DFT results

Task: estimate the DFT-PBEsol result for Li<sub>2</sub>Au<sub>2</sub>YCa [Cm].
Answer: density of states within about 0.4 eV of the Fermi level 0.613 states/eV per atom, highest zone-centre vibration of the computed cell 393.9 cm⁻¹ and energy of mixing from CaAuLi and YAuLi in the Imm2 structure -4.749 meV/atom

Q: What does HISS give for LuScV2O8 [I-4m2]?
A: The computed band gap is 5.21 eV.

Q: What does PET-MAD-S 1.6 (machine-learned potential) give for Rb2AgRhH6 [P-3m1] (-1.5% biaxial strain in the (0001) plane)?
A: The volume is 15.9 Å³ per atom.

Task: estimate the DFT-PBEsol result for LiEu<sub>4</sub>Ba [P4/mmm].
Answer: net magnetic moment 5.12 μB per atom

Task: estimate the DD-r2SCANH result for SnC [R3m].
Answer: computed band gap 1.59 eV

Q: What does MACE-MPA-0 (machine-learned potential) give for InRh<sub>2</sub>Co [Fm-3m]?
A: The lowest optical phonon at the zone centre (negative if imaginary) is 99.07 cm⁻¹.

Task: estimate the DFT-PBEsol result for GeNbSi2C3Sn [Cm].
Answer: lowest optical phonon at the zone centre (negative if imaginary) 117.7 cm⁻¹

Q: What does PET-OMAD-S (machine-learned potential) give for Sc<sub>2</sub>MgO<sub>4</sub> [Imma] (remark: without LO-TO splitting)?
A: The highest zone-center phonon frequency is 685 cm⁻¹.

Task: estimate the SevenNet-l3i5 (machine-learned potential) result for GaTaZr [P4/nmm].
Answer: lowest optical phonon at the zone centre (negative if imaginary) 87.78 cm⁻¹

Task: estimate the DFT-PBEsol result for Sn<sub>2</sub>Ti<sub>2</sub>TeS<sub>3</sub>Se<sub>4</sub> [P1].
Answer: volume 28.0 Å³ per atom

Task: estimate the r2SCAN+rVV10 result for Sn<sub>3</sub>O<sub>4</sub> [P2<sub>1</sub>/c] ([001] axis strained uniaxially by +1%).
Answer: computed smallest direct gap 2.371 eV

Task: estimate the r2SCAN+SOC result for GaZnPt<sub>2</sub>Sr [I-4m2].
Answer: formation energy -0.80 eV per atom